DFT results

## Ni3 O8 V2 [Cmce, No. 64]
HSEsol results
E_f: -2.06 eV atom⁻¹